First-principles data

compound & symmetry & case & theory & distance between Si and its nearest Ga neighbour [Å] & radial force constant of the shortest Si–Ga pair [eV/Å²] & interatomic distance r_Si–Ga (2nd nearest Ga) [Å] & Si–Ga stretching force constant for the 2nd nearest Ga atom [eV/Å²] & distance between Si and its 3rd closest Ga neighbor [Å] & k_stretch(Si–Ga) for the 3rd nearest Ga [eV/Å²] \\
\hline
wurtzite GaN & P63mc & Si on N's site, neutral, 1 unpaired electron & r2SCAN & 2.21 & 13.3 & 2.22 & 11.5 & 2.23 & 10.2 \\